DFT results

the product complex (PC) for the ligand exchange ZrF4(g) + Al(CH3)2Cl(g) → ZrClF3(g) + Al(CH3)2F(g) (multiplicity = 1) was studied in ωB97M-V//ωB97X-D3(BJ) (remark: not checked against measurements), where its H(298 K) − ΣH(free reactants, 298 K) equals -140.4 kJ mol⁻¹.

the entrance-channel complex of the gas-phase RhCl(CO)2 + CH4 → RhH(CH3)Cl(CO)2 oxidative addition (multiplicity = 1) was studied in PW6B95-D3(BJ)//ωB97X-D3(BJ) (remark: not checked against measurements), where its H(298 K) − ΣH(free reactants, 298 K) equals -36.2 kJ mol⁻¹.

Within r2SCAN-D4//ωB97X-D3(BJ) (ωB97X-V for some structures), the entrance-channel complex of the gas-phase Ru(C6H6) + NH3 → RuH(C6H6)(NH2) oxidative addition (total spin 1) (remark: not checked against measurements) is found to have a H(298 K) − ΣH(free reactants, 298 K) of -109.0 kJ mol⁻¹.

Within r2SCAN-D4//ωB97X-D3(BJ), the product complex of the gas-phase ligand exchange SiF4 + Al(C2H5)3 → SiF3CH2CH3 + Al(C2H5)2F (singlet) (remark: not checked against measurements) is found to have a H(298 K) − ΣH(free reactants, 298 K) of -124.1 kJ mol⁻¹.

Within r2SCAN-D4//ωB97X-D3(BJ) (ωB97X-V for some structures), the product complex of the gas-phase abstraction Ni(tmeda)Cl2 + SiH3 → Ni(tmeda)Cl + SiH3Cl (doublet; tmeda: tetramethylethylenediamine) (remark: not checked against measurements) is found to have a H(298 K) − ΣH(free reactants, 298 K) of -133.8 kJ mol⁻¹.

the entrance-channel complex of the gas-phase HfCl4 + SiF(OH)(OSiH3)2 → Hf(OSiF(OSiH3)2)Cl3 + HCl reaction (singlet; second reactant: a molecular model of a silanol beside a fluoride; surface modeled: silica) was studied in PBE0-D3(BJ)//ωB97X-D3(BJ) (remark: not checked against measurements), where its H(298 K) − ΣH(free reactants, 298 K) equals -69.0 kJ mol⁻¹.

an intermediate of the gas-phase reaction HCl + Si(NH2)4 → NH3 + SiCl(NH2)3 (singlet, whose only reacting bonds are the old Si-N and the new H-N; second reactant: a molecular model of an amino group; surface modeled: silicon nitride) was studied in r2SCAN-D4//ωB97X-D3(BJ) (remark: not checked against measurements), where its H(298 K) − ΣH(free reactants, 298 K) equals -46.3 kJ mol⁻¹.

the product complex of the gas-phase abstraction InF3 + CH3 → InF2 + CH3F (doublet) was studied in r2SCAN-D4//ωB97X-D3(BJ) (remark: not checked against measurements), where its H(298 K) − ΣH(free reactants, 298 K) equals -77.3 kJ mol⁻¹.

Within PBE0-D3(BJ)//ωB97X-D3(BJ), the reactant complex of the gas-phase protolysis Cu(acac)2 + CH3OH → Cu(CH3O)(acac) + Hacac (doublet; Hacac: acetylacetone (enol), acac: acetylacetonate) (remark: not checked against measurements) is found to have a H(298 K) − ΣH(free reactants, 298 K) of -26.7 kJ mol⁻¹.

Within PW6B95-D3(BJ)//ωB97X-D3(BJ), the pre-reactive complex for gas-phase ligand exchange between WF6 and AlI3 to form WF5I and AlFI2 (multiplicity = 1) (remark: not checked against measurements) is found to have a H(298 K) − ΣH(free reactants, 298 K) of -29.5 kJ mol⁻¹.

the product complex of the gas-phase abstraction Ni(dmap)2 + OH → Ni(CH3N(CH3)CH2C(CH3)O)(dmap) + H2O (doublet; dmap: 1-dimethylamino-2-propoxide) was studied in PW6B95-D3(BJ)//ωB97X-D3(BJ) (remark: not checked against measurements), where its H(298 K) − ΣH(free reactants, 298 K) equals -210.6 kJ mol⁻¹.

the product complex for the gas-phase silylation reaction Nb(CH3O)5 + SiH4 → Nb(CH3O)4(SiH3) + CH3OH (multiplicity = 1) was studied in PBE0-D3(BJ)//ωB97X-D3(BJ) (remark: not checked against measurements), where its H(298 K) − ΣH(free reactants, 298 K) equals 61.4 kJ mol⁻¹.

the reactant complex of the gas-phase silylation TaBr5 + Si2H6 → Ta(SiH3)Br4 + SiH3Br (singlet) was studied in PBE0-D3(BJ)//ωB97X-D3(BJ) (remark: not checked against measurements), where its H(298 K) − ΣH(free reactants, 298 K) equals -23.0 kJ mol⁻¹.

Within r2SCAN-D4//ωB97X-D3(BJ) (ωB97X-V for some structures), an intermediate in the oxidative addition reaction Ru(C6H6) + H2 → RuH2(C6H6) in the gas phase (spin multiplicity 3, containing both old and new bonds) (remark: not checked against measurements) is found to have a H(298 K) − ΣH(free reactants, 298 K) of -98.9 kJ mol⁻¹.

Within PBE0-D3(BJ)//ωB97X-D3(BJ), an intermediate of the gas-phase silylation Pt(acac)2 + SiH4 → Pt(SiH3)(acac) + Hacac (singlet, whose only reacting bonds are the old Pt-O and the new Pt-Si; Hacac: acetylacetone (enol), acac: acetylacetonate) (remark: not checked against measurements) is found to have a H(298 K) − ΣH(free reactants, 298 K) of -38.5 kJ mol⁻¹.

an intermediate of the gas-phase ligand exchange Ti(N(CH3)2)2Cl2 + AlH3 → TiH(N(CH3)2)Cl2 + AlH2(N(CH3)2) (singlet, with both the reactant and the product bonds) was studied in PW6B95-D3(BJ)//ωB97X-D3(BJ) (remark: not checked against measurements), where its H(298 K) − ΣH(free reactants, 298 K) equals -135.6 kJ mol⁻¹.